- NbRuCu in I4mm: SevenNet-l3i5 (machine-learned potential) bulk elastic modulus 202 GPa
- Ga<sub>6</sub>Al<sub>2</sub>N<sub>5</sub>P<sub>3</sub> in Pm, carbon replacing phosphorus (site 1 of 3), 1 of 6 replaced: r2SCAN meta-GGA (remark: doubtful) net μ<sub>spin</sub> per cell 0.112 Bohr magnetons, maximum local spin moment 0.071 Bohr magnetons